DFT results

According to RPBE//rev-vdW-DF2, the reaction Rh(acac)(cod)* → Rh(cyclo[CCH2CH2CHCHCH2CH2CH])(acac)* + H* on Rh(211) precovered with 7.9 O per nm² (1.78 nm² cell, acac: acetylacetonate, cod: 1,5-cyclooctadiene) (remark: the surface itself rearranges; the reactant is unbound in this method, so this means little) has a reaction barrier measured from the adsorbed reactant of 1.44 eV.

According to RPBE//rev-vdW-DF2, the bond-breaking step CH<sub>3</sub>CH<sub>2</sub>OH* → CH<sub>3</sub>CH<sub>2</sub>O* + hydrogen adatom on molybdenum (110) with a preadsorbed CH<sub>2</sub>CHCHCH<sub>2</sub> density of 1.8 nm⁻² (1.12 nm² cell) (remark: the layer has a lower arrangement that the search missed) has a reaction barrier measured from the adsorbed reactant of 0.34 eV, a reverse activation barrier from the separately adsorbed products of 1.76 eV and a transition-state destabilisation relative to the clean surface, both energies referenced to the gas (positive = less stable) of 0.23 eV.

According to r2SCAN+rVV10//rev-vdW-DF2, the reaction Ir(acac)* → Ir(CH3C(O)CHC(CH2)O)* + H* on Ir(100) (acac: acetylacetonate) (remark: the same calculation in rev-vdW-DF2 missed its lab check) has a reaction barrier measured from the adsorbed reactant of 0.57 eV.

According to rev-vdW-DF2, Ru(CH<sub>2</sub>CHCHCH<sub>2</sub>)(CO)<sub>3</sub>* → Ru(CH<sub>2</sub>CHCHCH<sub>2</sub>)(CO)<sub>2</sub>* + CO* on CH<sub>2</sub>CHCHCH<sub>2</sub>-precovered Ru(0001) (1.9 CH<sub>2</sub>CHCHCH<sub>2</sub>/nm²) (1.59 nm² cell) (remark: this method missed its lab check on clean surfaces' barriers; a ligand is bound by another atom than usual) has a reaction barrier measured from the adsorbed reactant of 0.52 eV.

At the rev-vdW-DF2 level, the reaction Al(N(CH3)2)2(dmap)* → Al(N(CH3)2)2* + dmap* on Al-terminated NiAl(100) (dmap: 1-dimethylamino-2-propoxide) (remark: this method missed its lab check) shows a reaction barrier measured from the adsorbed reactant of 0.42 eV and a transition-state energy relative to the gas-phase reactant of -2.90 eV.